- (0001)-cut slab of B4 (wurtzite, P63mc) AlN with 7 cationic layers and vacuum on both sides, 2×2 cell, 3 OH⁻ on the positive face and 3 H⁺ on the negative face, 1 Ga substituting Al per 33 Å² cell, dopants in the outermost cation layer of the negative face: PBEsol on r2SCAN+rVV10 geometries (remark: the same calculation in r2SCAN+rVV10 missed its lab check) ΔE_seg(Ga) relative to the middle of the film, < 0 if favorable -0.089 eV per Ga